Computed values

Crystal & Functional & Remark & Distance to the nearest Cu atom (at the easiest hop's saddle) [Å] & Height above the clean surface's outermost atom (at the easiest hop's saddle) [Å] & Bader charge (at the easiest hop's saddle) [e] & Magnitude of its Hirshfeld spin moment (at the easiest hop's saddle) [μB] \\
\hline
single Cu adatom on the Cu_0.75Mo_0.25 surface alloy on Cu(100) (alloyed in the top layer only) & DFT (PBEsol) & the added element's arrangement is assumed & 2.30 & 1.79 & -0.09 & 0.07 \\